Computed values

| crystal | case | functional | remark | C_Q(¹⁷O) [MHz] |
|---|---|---|---|---|
| amorphous InGaZnO4 of low density (5.53 g/cm³) | O atom (bonded to 2 In, 1 Ga and 1 Zn; 2.62 Å from the defect) at interstitial H (charge -1; as a hydroxyl; nearest metals Zn at 2.4 Å, Ga at 2.4 Å, Ga at 2.5 Å, Ga at 2.6 Å and In at 2.7 Å) | LAK on r²SCAN geometries | such values missed their lab check; a learned potential made the glass; metals trap two of the electrons, and in HSE06 such forms are almost never as stable as charge +1; includes a lasting rearrangement of the glass | 1.82 |